| Formula | Symmetry | System | Theory | Remark | net spin moment [Bohr magnetons per atom] |
|---|---|---|---|---|---|
| L11 NiCu | R-3m | (11-20) surface, 4.9 Å film | PBEsol | doubtful | 0.19 |
| RuFe2Ni | P4/mmm | (110) surface, 6.3 Å film | PBEsol | - | 1.37 |